| compound | system | functional | remark | energy gained by binding 2 separate interstitial H atoms from 4.5 Å into a-Al2O3 (positive if bound), E_F at the top of the a-InGaZn4O7 valence band [eV] | binding energy, positive = bound, referenced to 2 separate H interstitial atoms 4.5 Å into the amorphous Al2O3, at E_F = E_mid(a-InGaZn4O7) [eV] | binding energy of 2 H atoms relative to separate interstitials 4.5 Å into amorphous Al2O3 (positive if bound), Fermi level at the amorphous InGaZn4O7 conduction-band edge [eV] |
|---|---|---|---|---|---|---|
| V_O + 2 H near the a-Al2O3/a-InGaZn4O7 interface | 0.4 angstroms inside the Al2O3 (amorphous) from interface 2 | r2SCAN | one site in one model; a nearby site is lower; a lower state of another sort isn't counted; includes a wider rearrangement of the stack; an unsure charge correction; a lower structure may be missing; the passivant doesn't stay bonded at the defect; not checked against measurements | -1.63 | -1.63 | -1.63 |